DFT results

TiP<sub>2</sub>O<sub>6</sub>S (Fdd2) by r2SCAN+rVV10 → shear modulus 51 GPa, tensile modulus 124 GPa
Cd5SeS4 (R3m) by r2SCAN+rVV10 → shear modulus 16 GPa, tensile modulus 43 GPa